When an In atom occupying a Zr lattice site (In_Zr) in ordered Hf₀.₅Zr₀.₅O₂ (Cmmm, #65) is calculated with DD-RSH-CAM, the displacement of the In atom from the lattice site (charge +1) is 0.20 Å.